First-principles data

[HSE06] Hf0.75Zr0.25O2 (Pca2₁) doped with Si at 3.12% of the cation sublattice, stress-free, one quasi-random Hf23Zr8SiO64 cell, single domain, axis 1 the long one and 3 along the polarization as counted from fluorite (remark: not checked against measurements): elastic constant C44 = 88 GPa, elastic constant C55 = 67 GPa, elastic constant C66 = 113 GPa
[LDA] polar o-HfO2 co-doped on the cation sublattice with Sc (12.5%) and Mo (6.25%), stress-free, one quasi-random Hf26Sc4Mo2O64 cell, single domain, axis 1 the long one and 3 along the polarization as counted from fluorite (remark: not checked against measurements): elastic constant C44 = 89 GPa, elastic constant C55 = 88 GPa, elastic constant C66 = 127 GPa